r2SCAN with HSE06 band edges gives an yttrium self-interstitial in yttrium(III) fluoride [P6₃/m] (in the growth that favours it most) a defect formation energy at mid-gap of -4.60 eV.
DFT (r2SCAN) gives the (1 0 0) surface of YWN₂ [Pnma] (top layer N, then N) a surface relaxation Δz of the outer N atoms (relative to the slab center, outward positive) of -0.11 Å.
DFT (r2SCAN) gives a random alloy of Gd0.75Y0.25NbO4 [C2/c] a cell volume per atom of 12.6 Å3/atom.
DFT (r2SCAN) predicts that a self-trapped hole (STH) in BaCuSeF [P4/nmm] (remark: no self-trapped carrier was found) has an energy gain of the trapped state over the delocalized state of 0.00 eV.
hybrid DFT (HSE06) predicts that magnesium substituting for aluminum next to the copper interstitial in alpha-aluminum(III) oxide (remark: Mg_Al–Cu_i(+2) can rearrange into a lower defect; Mg_Al–Cu_i can rearrange into a lower defect) has a net spin magnetic moment ms at defect charge +2 of 2 μ_B.
DFT (r2SCAN) gives the (0 0 1) surface of BaSr₂ZnO₄ [Cmcm] (top layer a half-occupied layer of BaZnO, then O, from the bulk band edges) a VBM depth below vacuum of 4.35 eV.
DFT (r2SCAN) predicts that the (1 0 0) surface of C15 ZrMo₂ (top layer a half-occupied layer of Mo, then Zr) has a work function of 3.76 eV.
DFT (r2SCAN) predicts that a neutral tellurium monovacancy in Sc₆FeTe₂ [P6̄2m] (Te-rich) has a defect formation energy (no ionic relaxation) of 4.41 eV and a change in net magnetic moment of -1.1 μ_B.